Computed values

Crystal & Case & Method & Remark & Result \\
\hline
hydrogen interstitial (H_i) in a-In-Ga-Zn-O with In:Ga:Zn = 3:2:1 & mean over sites, Fermi level at the conduction band minimum, against ½H2 & HISS & a learned potential made the glass; not checked against measurements; some of its traps are shallow in r2SCAN, and may ionise in a larger cell & formation energy at charge -1 0.46 eV \\
fluorine substituting for oxygen in amorphous indium gallium zinc oxide (In:Ga:Zn = 1:2:1) & at an O site originally bonded to Ga at 1.85 Å, Ga at 1.86 Å, In at 2.22 Å, Fermi level at the conduction band minimum, against ½F2 and ½O2 & r²SCAN & a learned potential made the glass; not checked against measurements; one site in one model; in a larger cell the conduction band may take its electrons & formation energy at charge -1 0.60 eV \\
Mo(CH3C(CH2)(CH3)N)((CH3)3CN)(N(CH3)2)2 adsorbed on Si-terminated Mo3Si(110) & - & rev-vdW-DF2 & this method missed its lab check & formation energy (reference phases: Mo(s), CH$_{4}$(g), NH$_{3}$(g), H$_{2}$(g)) 7.39 eV \\
SiH adsorbed on Si-terminated NbSi2(10-12) & - & r2SCAN+rVV10//rev-vdW-DF2 & the same calculation in rev-vdW-DF2 missed its lab check & formation energy w.r.t. SiH$_{4}$(g) + H$_{2}$(g) -0.78 eV \\
P_ad on Ru(0001) & - & RPBE//rev-vdW-DF2 & the same calculation in rev-vdW-DF2 missed its lab check & formation energy w.r.t. PH$_{3}$(g) + H$_{2}$(g) -1.78 eV \\
(O$_{2}$)_i in low-density a-InGaZnO$_{4}$ (ρ = 5.53 g cm⁻³) & at a site beside a void where it rests at charge 0 as a triplet O2 molecule, with O bonded to no metal, and O bonded to no metal, Fermi level at the conduction band minimum, against O2 gas & DD-PBE0 & a learned potential made the glass; not checked against measurements, and a related check on crystals missed; without dispersion; one site in one model; includes a lasting rearrangement of the glass & formation energy at charge -1 -0.42 eV; formation energy at charge -2 -0.88 eV \\
Mo(NH$_{2}$)Br$_{2}$ adsorbed on the Mo/N-terminated (001) surface of β-Mo$_{2}$N & - & r2SCAN+rVV10//rev-vdW-DF2 & the same calculation in rev-vdW-DF2 missed its lab check; some starts fell apart, so it may be short-lived & formation energy (reference phases: Mo(s), HBr(g), NH$_{3}$(g), H$_{2}$(g)) -4.36 eV \\
CF$_{3}$ on the (111) surface of rhodium precovered with 4.0 iodine atoms per nm² & 1.01 nm² cell & rev-vdW-DF2 & this method missed its lab check on clean surfaces & formation energy taking HF(g), CH$_{4}$(g) and H$_{2}$(g) as reference states 2.07 eV; ΔΔE_ads vs. clean surface (positive = weaker binding) -0.03 eV \\